Ni3Cu (space group Pm-3m) was studied in r2SCAN, where its formation enthalpy equals 0.05 eV atom⁻¹. Within r2SCAN+U+rVV10, Ba16BeMn7I48 (space group P-1) is found to have a formation enthalpy of -1.65 eV atom⁻¹. Within r2SCAN+rVV10, ZnInSbTe (space group R3m) is found to have a formation enthalpy of -0.32 eV atom⁻¹. Within r2SCAN, AlAsO4 (space group I-4) is found to have a formation enthalpy of -2.14 eV atom⁻¹. Experimentally, AlAsO4 (P3121) has a formation enthalpy of -1431.1 kJ/mol (298.15 K). Within r2SCAN, Sc31NbAg32 (space group Im-3m) (nonmagnetic calculation) is found to have a formation enthalpy of -0.23 eV atom⁻¹. Ti4WIr3 (space group Im-3m) was studied in r2SCAN, where its formation enthalpy equals -0.79 eV atom⁻¹. Within LDA, PbGe7 (space group P-43m) is found to have a formation enthalpy of 0.12 eV atom⁻¹. Within r2SCAN, RbOCN (space group Ima2) is found to have a formation enthalpy of -1.08 eV atom⁻¹. Within r2SCAN, BiCu6Se6 (space group Pnma) is found to have a formation enthalpy of -0.21 eV atom⁻¹. LaAs2P3 (space group P2_1/m) was studied in HSE06, where its formation enthalpy equals -0.63 eV atom⁻¹. Fe7Al(PO4)8 (space group P1) was studied in r2SCAN+U, where its formation enthalpy equals -2.26 eV atom⁻¹. ordered AgTe0.5Se0.5 (space group Cm) was studied in r2SCAN+rVV10, where its formation enthalpy equals -0.01 eV atom⁻¹. K5CuAs2 (space group P6_3/mmc) was studied in r2SCAN+rVV10, where its formation enthalpy equals -0.46 eV atom⁻¹. CsNdZnTe3 (space group Cmcm) was studied in HSE06, where its formation enthalpy equals -1.31 eV atom⁻¹. Within r2SCAN, LaGd3Ta12O36 (space group Cm) is found to have a formation enthalpy of -3.30 eV atom⁻¹. TiTe4 (space group P4/mcc) was studied in r2SCAN+rVV10, where its formation enthalpy equals -0.47 eV atom⁻¹.